DFT results

Hg1 In1 P1 Se1 (No. 31) | DFT (r2SCAN) | atomic volume 27.4 Å3/atom
C1 Fe1 Na1 O6 Se1 (No. 146) | r2SCAN+U+rVV10 | atomic volume 11.4 Å3/atom